Computed values

orthorhombic BiMg$_{2}$O$_{2}$(PO$_{4}$) (Pnma), Li$_{Mg}$ defect, site 4c at 0.41 0.25 0.8 by r2SCAN with HSE06 band edges (remark: further charges may be stable) → unpaired electron count at charge 0 1, unpaired electron count at charge -1 0.00
tetragonal CsNaTe (P4/nmm), Sb$_{Te}$ defect by r2SCAN+rVV10 with HSE06 band edges → unpaired electron count at charge +1 2, unpaired electron count at charge 0 1, unpaired electron count at charge -1 0.00
tetragonal CaZrV$_{2}$O$_{8}$ (I-4m2), F$_{O}$ defect, site 8i at 0.32 0 0.06 by r2SCAN with HSE06 band edges (remark: further charges may be stable) → unpaired electron count at charge +1 0.00, unpaired electron count at charge 0 1
InSb2S4Cl (C2/m), Mn on In's site by r2SCAN+rVV10 with HSE06 band edges → unpaired electron count at charge +1 3, unpaired electron count at charge 0 4, unpaired electron count at charge -1 5
BeCN2 (I-42d), Sc on Be's site by r2SCAN with HSE06 band edges → unpaired electron count at charge +1 0.00, unpaired electron count at charge -1 0.00, unpaired electron count at charge -2 1, unpaired electron count at charge -3 0.00
BeHgTe2 (I-42d), V(Be) by r2SCAN+rVV10 with HSE06 band edges (remark: further charges may be stable) → unpaired electron count at charge +2 0.00, unpaired electron count at charge 0 0.00, unpaired electron count at charge -1 1, unpaired electron count at charge -2 0.00
gahnite (zinc aluminate), Li$_{Zn}$ defect by r2SCAN with HSE06 band edges (remark: further charges may be stable) → unpaired electron count at charge 0 1, unpaired electron count at charge -1 0.00
tetragonal Cu$_{4}$SiP$_{8}$ (I4$_{1}$/a), S$_{P}$ defect, site 16f at 0.09 0.14 0.37 by r2SCAN with HSE06 band edges → unpaired electron count at charge +1 0.00, unpaired electron count at charge 0 1, unpaired electron count at charge -1 0.00
CuGaOS (P21/c), Cu on Ga's site by r2SCAN with HSE06 band edges (remark: further charges may be stable) → unpaired electron count at charge 0 2, unpaired electron count at charge -1 1
rhombohedral Mg$_{4}$TeSe$_{3}$ (R3m), F$_{Se}$ defect, site 3a at 0 0 0.81 by r2SCAN+rVV10 with HSE06 band edges → unpaired electron count at charge +1 0.00, unpaired electron count at charge 0 1, unpaired electron count at charge -1 0.00
orthorhombic Pb$_{3}$ZrTi$_{2}$O$_{9}$ (Pmm2), V$_{Pb}$ defect, site 2g at 0 0.33 0.0 by r2SCAN with HSE06 band edges (remark: further charges may be stable) → unpaired electron count at charge -1 1, unpaired electron count at charge -2 0.00
GeS2 (P42/nmc), Sb on Ge's site by r2SCAN+rVV10 with HSE06 band edges → unpaired electron count at charge +1 0.00, unpaired electron count at charge 0 1, unpaired electron count at charge -1 0.00
rhombohedral CuAlP$_{2}$Se$_{6}$ (R3), Cl$_{Se}$ defect, site 9b at 0.01 0.35 0.15 by r2SCAN+rVV10 with HSE06 band edges → unpaired electron count at charge +1 0.00, unpaired electron count at charge 0 1, unpaired electron count at charge -1 0.00
monoclinic BaPd(SO$_{4}$)$_{2}$ (C2/m), La$_{Ba}$ defect by r2SCAN with HSE06 band edges → unpaired electron count at charge +1 0.00, unpaired electron count at charge 0 1
scheelite strontium tungstate (I4$_{1}$/a), V$_{W}$ defect by r2SCAN with HSE06 band edges → unpaired electron count at charge -6 0.00
orthorhombic iron disilicide (Cmce), Ga$_{Si}$ defect, site 16g at 0.13 0.23 0.45 by r2SCAN with HSE06 band edges → unpaired electron count at charge 0 1, unpaired electron count at charge -1 0.00
beta-yttrium(III) borohydride, Zr$_{Y}$ defect by r2SCAN with HSE06 band edges (remark: further charges may be stable) → unpaired electron count at charge +1 0.00, unpaired electron count at charge 0 1, unpaired electron count at charge -1 2
tetragonal CdZn$_{4}$O$_{5}$ (I-4m2), N$_{O}$ defect, site 4f at 0 0.5 0.06 by r2SCAN with HSE06 band edges → unpaired electron count at charge 0 1, unpaired electron count at charge -1 0.00
double perovskite Ba$_{2}$YSbO$_{6}$, Mn$_{Sb}$ defect by r2SCAN with HSE06 band edges → unpaired electron count at charge +2 4, unpaired electron count at charge +1 3, unpaired electron count at charge 0 4, unpaired electron count at charge -1 3, unpaired electron count at charge -2 4, unpaired electron count at charge -3 5
monoclinic Y$_{5}$ScN$_{6}$ (C2/m), C$_{N}$ defect, site 8j at 0.24 0.34 0.75 by r2SCAN with HSE06 band edges → unpaired electron count at charge +3 0.00, unpaired electron count at charge +1 2, unpaired electron count at charge 0 1, unpaired electron count at charge -1 0.00
monoclinic GaAl$_{3}$N$_{4}$ (Pm), N$_{Ga}$ defect by r2SCAN with HSE06 band edges → unpaired electron count at charge +2 0.00, unpaired electron count at charge +1 1, unpaired electron count at charge 0 0.00, unpaired electron count at charge -1 1, unpaired electron count at charge -2 0.00, unpaired electron count at charge -3 1
tetragonal Ba$_{2}$TeSe$_{2}$ (I4/mmm), I$_{Se}$ defect by r2SCAN+rVV10 with HSE06 band edges → unpaired electron count at charge +1 0.00, unpaired electron count at charge 0 1, unpaired electron count at charge -1 0.00
monoclinic zirconium titanate (P2/c), Zr$_{i}$ defect by r2SCAN with HSE06 band edges (remark: further charges may be stable) → unpaired electron count at charge +4 0.00, unpaired electron count at charge +2 0.00, unpaired electron count at charge +1 1, unpaired electron count at charge 0 0.00
monoclinic K$_{3}$PaSn$_{2}$S$_{6}$ (C2/m), In$_{Sn}$ defect by r2SCAN+rVV10 with HSE06 band edges → unpaired electron count at charge +1 0.00, unpaired electron count at charge 0 1, unpaired electron count at charge -1 0.00
cuspidine-type Pr$_{4}$Ga$_{2}$O$_{9}$, N$_{O}$ defect, site 4e at 0.07 0.75 0.89 by r2SCAN with HSE06 band edges → unpaired electron count at charge +3 2, unpaired electron count at charge +2 1, unpaired electron count at charge +1 0.00, unpaired electron count at charge 0 1, unpaired electron count at charge -1 0.00
triclinic SrZr(PO$_{4}$)$_{2}$ (P-1), Sr$_{Zr}$ defect by r2SCAN with HSE06 band edges (remark: further charges may be stable) → unpaired electron count at charge -1 1, unpaired electron count at charge -2 0.00
monoclinic zirconium oxide, Sc$_{Zr}$ defect by r2SCAN with HSE06 band edges → unpaired electron count at charge 0 1, unpaired electron count at charge -1 0.00
monoclinic Zn$_{3}$Se$_{2}$S (Cc), S$_{Zn}$ defect, site 4a at 0.02 0.42 0.01 by r2SCAN with HSE06 band edges → unpaired electron count at charge +2 0.00, unpaired electron count at charge +1 1, unpaired electron count at charge 0 0.00, unpaired electron count at charge -1 1, unpaired electron count at charge -2 0.00
lanthanum hafnium oxide pyrochlore, O$_{i}$ defect by r2SCAN with HSE06 band edges (remark: further charges may be stable) → unpaired electron count at charge +1 1, unpaired electron count at charge 0 0.00, unpaired electron count at charge -2 0.00
kesterite-type Ag$_{2}$ZnGeSe$_{4}$, Mn$_{Zn}$ defect by r2SCAN with HSE06 band edges (remark: further charges may be stable; Its formation energy is below zero at every Fermi level, so either the crystal takes up this defect in bulk, or a competing phase that would limit it isn't listed) → unpaired electron count at charge 0 5
monoclinic ZrSi$_{2}$O$_{6}$ (C2/c), Al$_{Zr}$ defect by r2SCAN with HSE06 band edges → unpaired electron count at charge 0 1, unpaired electron count at charge -1 0.00
half-Heusler TaRuSb, O$_{Sb}$ defect by r2SCAN with HSE06 band edges (remark: further charges may be stable) → unpaired electron count at charge 0 1, unpaired electron count at charge -1 0.00, unpaired electron count at charge -3 0.00